First-principles data

Os2Al3 (space group I4/mmm, no. 139), unsupported (101) film with a thickness of 1.88 nm, made, 31 atomic layers, both faces Al-terminated and cut 0.59 Å above the next Al layer, 300 K, current along [1-1-1]; RPBE on rescaled r2SCAN geometries (remark: not checked against measurements; functionals differ widely on its moments); ballistic electrical conductance per unit transverse length: 5.97 G₀/nm; ballistic conductance per unit area: 0.243 ×10¹⁵ S/m²; ballistic G/A as a fraction of the bulk value: 0.812; fraction of bulk conductivity at the same constant scattering time: 0.543; percentage of ballistic conductance carried by majority-spin electrons: 48 %
Mo3Si (space group Pm-3n, no. 223), unsupported (100) film with a thickness of 1.41 nm, made, 11 atomic layers, both faces Mo/Si-terminated, 300 K, current along the less conductive in-plane <100> axis; PBEsol + non-self-consistent spin-orbit coupling on rescaled r2SCAN geometries (remark: not checked against measurements); ballistic electrical conductance per unit transverse length: 12.9 G₀/nm; ballistic conductance per unit area: 0.714 ×10¹⁵ S/m²; ballistic G/A as a fraction of the bulk value: 0.888; fraction of bulk conductivity at the same constant scattering time: 0.538
Re (space group P63/mmc, no. 194), unsupported (10-10) film with a thickness of 3.11 nm, made, 26 atomic layers, both faces Re-terminated and cut 0.80 Å above the next layer, 300 K, current along [0001]; RPBE on rescaled r2SCAN geometries (remark: not checked against measurements); ballistic conductance per unit width for a Fermi level shift of -0.2 eV: 46.4 G₀/nm; ballistic conductance per unit width for a Fermi level shift of -0.1 eV: 45.2 G₀/nm; ballistic conductance per unit width for a Fermi level shift of +0.1 eV: 44.8 G₀/nm; ballistic conductance per unit width for a Fermi level shift of +0.2 eV: 43.7 G₀/nm
CoSi (space group P213, no. 198), unsupported (100) film with a thickness of 1.75 nm, made, 32 atomic layers, both faces Co/Si-terminated and cut 0.87 Å above the next Co/Si layer, with 5.2 N atoms/nm² adsorbed in an ordered layer on the top face, 300 K, current along the less conductive in-plane <100> axis; r²SCAN (remark: not checked against measurements; magnetic here, unlike the bulk, perhaps spuriously; functionals differ widely on its moments); ballistic conductance per unit width for a Fermi level shift of -0.2 eV: 3.75 G₀/nm; ballistic conductance per unit width for a Fermi level shift of -0.1 eV: 2.95 G₀/nm; ballistic conductance per unit width for a Fermi level shift of +0.1 eV: 3.17 G₀/nm; ballistic conductance per unit width for a Fermi level shift of +0.2 eV: 3.46 G₀/nm
Pt (space group Fm-3m, no. 225), unsupported (111) film with a thickness of 0.68 nm, made, 3 atomic layers, with 7.5 O atoms/nm² adsorbed in an ordered layer on the top face, 300 K, current along [1-21]; PBEsol + non-self-consistent spin-orbit coupling (remark: not checked against measurements); ballistic electrical conductance per unit transverse length: 8.89 G₀/nm; ballistic conductance per unit area: 1.02 ×10¹⁵ S/m²; ballistic G/A as a fraction of the bulk value: 0.572; fraction of bulk conductivity at the same constant scattering time: 0.439; ballistic conductance ratio G/G_clean (same crystallographic direction): 0.652
Cu3Al (space group Pmmn, no. 59), unsupported (100) film with a thickness of 0.42 nm, made, with the a axis shorter than b, 2 atomic layers, 300 K, current along [010]; PBEsol on rescaled r2SCAN geometries (remark: not checked against measurements); ballistic conductance per unit width for a Fermi level shift of -0.2 eV: 5.47 G₀/nm; ballistic conductance per unit width for a Fermi level shift of -0.1 eV: 6.03 G₀/nm; ballistic conductance per unit width for a Fermi level shift of +0.1 eV: 6.70 G₀/nm; ballistic conductance per unit width for a Fermi level shift of +0.2 eV: 6.78 G₀/nm
Mo (space group Im-3m, no. 229), unsupported (111) film with a thickness of 1.18 nm, made, 13 atomic layers, with 5.8 N atoms/nm² adsorbed in an ordered layer on the top face, 300 K, current along [1-21]; r²SCAN (remark: not checked against measurements); ballistic electrical conductance per unit transverse length: 6.64 G₀/nm; ballistic conductance per unit area: 0.435 ×10¹⁵ S/m²; ballistic G/A as a fraction of the bulk value: 0.365; fraction of bulk conductivity at the same constant scattering time: 0.115; ballistic conductance ratio G/G_clean (same crystallographic direction): 0.920
PtAl2 (space group Fm-3m), free-standing 0.49 nm thick (100) film, 3 atomic layers, both faces Al-terminated, 300 K, current along [011]; r²SCAN (remark: not checked against measurements); ballistic electrical conductance per unit transverse length: 4.44 G₀/nm; ballistic conductance per unit area: 0.699 ×10¹⁵ S/m²; ballistic G/A as a fraction of the bulk value: 0.786; fraction of bulk conductivity at the same constant scattering time: 0.732
MoP (space group P-6m2, no. 187), unsupported (11-20) film with a thickness of 1.13 nm, made, 7 atomic layers, with 5.6 Cl atoms/nm² adsorbed in an ordered layer on the top face, 300 K, current along [0001]; r²SCAN (remark: not checked against measurements; magnetic here, unlike the bulk, perhaps spuriously; functionals differ widely on its moments; the adsorbed atoms are so close that they probably repel and overlap); ballistic electrical conductance per unit transverse length: 6.80 G₀/nm; ballistic conductance per unit area: 0.465 ×10¹⁵ S/m²; ballistic G/A as a fraction of the bulk value: 0.633; fraction of bulk conductivity at the same constant scattering time: 0.417; percentage of ballistic conductance carried by majority-spin electrons: 58 %; ballistic conductance ratio G/G_clean (same crystallographic direction): 1.01
HfN (space group Fm-3m, no. 225), unsupported (100) film with a thickness of 1.8 nm, made, 8 atomic layers, 300 K, current along [001]; r²SCAN (remark: not checked against measurements); ballistic electrical conductance per unit transverse length: 20.6 G₀/nm; ballistic conductance per unit area: 0.886 ×10¹⁵ S/m²; ballistic G/A as a fraction of the bulk value: 0.828; fraction of bulk conductivity at the same constant scattering time: 0.736
NiSi (space group Pnma, no. 62), unsupported (100) film with a thickness of 1.28 nm, made, 20 atomic layers, both faces Si-terminated and cut 0.87 Å above the next Ni layer, with 5.4 F atoms/nm² adsorbed in an ordered layer on the top face, 300 K, current along [010]; PBEsol on rescaled r2SCAN geometries (remark: not checked against measurements); ballistic electrical conductance per unit transverse length: 9.12 G₀/nm; ballistic conductance per unit area: 0.554 ×10¹⁵ S/m²; ballistic G/A as a fraction of the bulk value: 0.959; fraction of bulk conductivity at the same constant scattering time: 0.580; ballistic conductance ratio G/G_clean (same crystallographic direction): 1.04
TaP (space group I41md, no. 109), unsupported (001) film with a thickness of 0.57 nm, made, 4 atomic layers, unlike faces with the top one Ta-terminated, with 9 O atoms/nm² adsorbed in an ordered layer on the top face, 300 K, current along the less conductive in-plane <100> axis; PBEsol + non-self-consistent spin-orbit coupling on rescaled r2SCAN geometries (remark: not checked against measurements); ballistic electrical conductance per unit transverse length: 3.03 G₀/nm; ballistic conductance per unit area: 0.414 ×10¹⁵ S/m²; ballistic G/A as a fraction of the bulk value: 11.6; fraction of bulk conductivity at the same constant scattering time: 12.0
HfSi2 (space group Cmcm, no. 63), unsupported (010) film with a thickness of 2.43 nm, made, 16 atomic layers, both faces Si-terminated and cut 2.10 Å above the next Hf layer, 300 K, current along [001]; PBEsol on rescaled r2SCAN geometries (remark: not checked against measurements); ballistic electrical conductance per unit transverse length: 13.7 G₀/nm; ballistic conductance per unit area: 0.441 ×10¹⁵ S/m²; ballistic G/A as a fraction of the bulk value: 1.05; fraction of bulk conductivity at the same constant scattering time: 0.962
VSi2 (space group P6222, no. 180), unsupported (0001) film with a thickness of 1.9 nm, made, 9 atomic layers, 300 K, current along [10-10]; PBEsol on rescaled r2SCAN geometries (remark: not checked against measurements); ballistic conductance per unit width for a Fermi level shift of -0.2 eV: 8.28 G₀/nm; ballistic conductance per unit width for a Fermi level shift of -0.1 eV: 8.03 G₀/nm; ballistic conductance per unit width for a Fermi level shift of +0.1 eV: 8.37 G₀/nm; ballistic conductance per unit width for a Fermi level shift of +0.2 eV: 7.81 G₀/nm
Co (space group P63/mmc), free-standing 1.7 nm thick (10-10) film, 16 atomic layers, both faces Co-terminated and cut 0.71 Å above the next layer, 300 K, current along [1-210]; r2SCAN on rescaled PBEsol geometries (remark: not checked against measurements); ballistic electrical conductance per unit transverse length: 24.9 G₀/nm; ballistic conductance per unit area: 1.12 ×10¹⁵ S/m²; ballistic G/A as a fraction of the bulk value: 1.06; fraction of bulk conductivity at the same constant scattering time: 1.04; percentage of ballistic conductance carried by majority-spin electrons: 51 %
OsAl (space group Pm-3m, no. 221), unsupported (110) film with a thickness of 4.03 nm, made, 19 atomic layers, 300 K, current along [001]; RPBE on rescaled r2SCAN geometries (remark: not checked against measurements); ballistic conductance per unit width for a Fermi level shift of -0.2 eV: 63.4 G₀/nm; ballistic conductance per unit width for a Fermi level shift of -0.1 eV: 60.4 G₀/nm; ballistic conductance per unit width for a Fermi level shift of +0.1 eV: 57.0 G₀/nm; ballistic conductance per unit width for a Fermi level shift of +0.2 eV: 53.0 G₀/nm
TaC (space group Fm-3m), free-standing 2.9 nm thick (100) film, 13 atomic layers, 300 K, current along [011]; RPBE on rescaled r2SCAN geometries (remark: not checked against measurements); ballistic conductance per unit width for a Fermi level shift of -0.2 eV: 34.9 G₀/nm; ballistic conductance per unit width for a Fermi level shift of -0.1 eV: 36.7 G₀/nm; ballistic conductance per unit width for a Fermi level shift of +0.1 eV: 40.4 G₀/nm; ballistic conductance per unit width for a Fermi level shift of +0.2 eV: 41.4 G₀/nm
Ta2Si (space group I4/mcm, no. 140), unsupported (100) film with a thickness of 1.03 nm, made, 10 atomic layers, both faces Si-terminated, 300 K, current along [001]; r²SCAN (remark: not checked against measurements); ballistic conductance per unit width for a Fermi level shift of -0.2 eV: 7.46 G₀/nm; ballistic conductance per unit width for a Fermi level shift of -0.1 eV: 7.73 G₀/nm; ballistic conductance per unit width for a Fermi level shift of +0.1 eV: 6.84 G₀/nm; ballistic conductance per unit width for a Fermi level shift of +0.2 eV: 7.14 G₀/nm
TaAs (space group I41md, no. 109), unsupported (001) film with a thickness of 0.59 nm, made, 4 atomic layers, unlike faces with the top one Ta-terminated, with 8.4 N atoms/nm² adsorbed in an ordered layer on the top face, 300 K, current along the more conductive in-plane <100> axis; PBEsol on rescaled r2SCAN geometries (remark: not checked against measurements); ballistic electrical conductance per unit transverse length: 6.47 G₀/nm; ballistic conductance per unit area: 0.860 ×10¹⁵ S/m²; ballistic G/A as a fraction of the bulk value: 21.2; fraction of bulk conductivity at the same constant scattering time: 15.2; ballistic conductance ratio G/G_clean (same crystallographic direction): 1.86
TaN (space group P-6m2), free-standing 1.3 nm thick (0001) film, 9 atomic layers, both faces Ta-terminated, with 6.7 Cl atoms/nm² adsorbed in an ordered layer on the top face, 300 K, current along [1-100]; PBEsol on rescaled r2SCAN geometries (remark: not checked against measurements; a slightly lower magnetic state may exist; the adsorbed atoms are so close that they probably repel and overlap); ballistic conductance per unit width for a Fermi level shift of -0.2 eV: 6.73 G₀/nm; ballistic conductance per unit width for a Fermi level shift of -0.1 eV: 5.91 G₀/nm; ballistic conductance per unit width for a Fermi level shift of +0.1 eV: 3.91 G₀/nm; ballistic conductance per unit width for a Fermi level shift of +0.2 eV: 3.49 G₀/nm
PtSi (space group Pnma, no. 62), unsupported (010) film with a thickness of 1.45 nm, made, 8 atomic layers, 300 K, current along [001]; r²SCAN (remark: not checked against measurements); ballistic electrical conductance per unit transverse length: 6.27 G₀/nm; ballistic conductance per unit area: 0.336 ×10¹⁵ S/m²; ballistic G/A as a fraction of the bulk value: 0.860; fraction of bulk conductivity at the same constant scattering time: 0.480
Al3Zr (space group I4/mmm, no. 139), unsupported (001) film with a thickness of 5.38 nm, made, D023 structure, 37 atomic layers, both faces Al-terminated and cut 2.14 Å above the next Al/Zr layer, 300 K, current along [010]; RPBE on rescaled r2SCAN geometries (remark: not checked against measurements); ballistic conductance per unit width for a Fermi level shift of -0.2 eV: 27.5 G₀/nm; ballistic conductance per unit width for a Fermi level shift of -0.1 eV: 29.7 G₀/nm; ballistic conductance per unit width for a Fermi level shift of +0.1 eV: 31.4 G₀/nm; ballistic conductance per unit width for a Fermi level shift of +0.2 eV: 32.5 G₀/nm
NbP (space group I41md, no. 109), unsupported (112) film with a thickness of 1.75 nm, made, 16 atomic layers, unlike faces with the top one Nb-terminated, 300 K, current along [1-10]; r²SCAN (remark: not checked against measurements; magnetic here, unlike the bulk, perhaps spuriously; functionals differ widely on its moments); ballistic conductance per unit width for a Fermi level shift of -0.2 eV: 1.76 G₀/nm; ballistic conductance per unit width for a Fermi level shift of -0.1 eV: 2.15 G₀/nm; ballistic conductance per unit width for a Fermi level shift of +0.1 eV: 2.65 G₀/nm; ballistic conductance per unit width for a Fermi level shift of +0.2 eV: 3.57 G₀/nm
ZrSi2 (space group Cmcm, no. 63), unsupported (110) film with a thickness of 1.91 nm, made, 32 atomic layers, both faces Si-terminated and cut 0.37 Å above the next Si layer, 300 K, current along [1-10]; PBEsol on rescaled r2SCAN geometries (remark: not checked against measurements); ballistic conductance per unit width for a Fermi level shift of -0.2 eV: 3.35 G₀/nm; ballistic conductance per unit width for a Fermi level shift of -0.1 eV: 4.16 G₀/nm; ballistic conductance per unit width for a Fermi level shift of +0.1 eV: 3.75 G₀/nm; ballistic conductance per unit width for a Fermi level shift of +0.2 eV: 4.11 G₀/nm